amorphous phase of In-Ga-Zn-O with 2:1:2 cation stoichiometry, pristine by LAK ΔSCF on r2SCAN geometries (remark: such values missed their lab check; a learned potential made the glass) -> change in the mean binding-energy difference O 1s minus Ga 2p relative to crystalline β-Ga2O3, mean over 7 quenched samples -0.34 eV, change in the mean binding-energy difference O 1s minus Ga 2p relative to crystalline β-Ga2O3, lowest of 7 quenched samples -0.42 eV, change in the mean O 1s − Ga 2p binding-energy difference relative to crystalline β-Ga2O3, highest of 7 quenched samples -0.26 eV, 1σ of Δ⟨EB(O 1s) − EB(Ga 2p)⟩ over 7 quenched samples 0.06 eV, change in mean BE difference (O 1s minus In 3d) relative to crystalline In2O3, 7-sample quench average 0.07 eV, change in the mean O 1s − In 3d binding-energy difference relative to crystalline In2O3, lowest of 7 quenched samples -0.01 eV